First-principles data

| Compound | Space group | Case | Theory | Remark | Result |
|---|---|---|---|---|---|
| AgBi3O4Br2 | Amm2 | Ge substituting for Bi (site 2 of 3), 1 in 9 | DFT-HSE06 | - | a 5.522 Å; cell parameter along the b axis 5.538 Å; unit cell dimension c 12.70 Å; ⟨d⟩ from the doped site to its 4 NNs 1.904 Å; relative variation of the volume per atom -1.236 % |
| D03 Mn3Si | - | Li(Si), 1/8 substitution | DFT-r2SCAN | doubtful: the cells may be in different spin or electronic states, so their differences needn't come from the stated change | a 5.805 Å; ⟨d⟩ from the doped site to its 8 NNs 2.482 Å; relative variation of the volume per atom 13.21 % |
| Si5C | No. 164 | Ge(C), 1/6 substitution | DFT-r2SCAN | - | a 3.646 Å; unit cell dimension c 18.02 Å; ⟨d⟩ from the doped site to its 4 NNs 2.427 Å; relative variation of the volume per atom 3.272 % |
| Sc6Ir5 | No. 71 | - | DFT-r2SCAN | - | a 4.562 Å; cell parameter along the b axis 6.292 Å; unit cell dimension c 13.68 Å; ρ 10.41 g cm⁻³; avg. NN distance rNN 2.763 Å; average nearest-neighbor distance around Ir (CN = 8) 2.777 Å |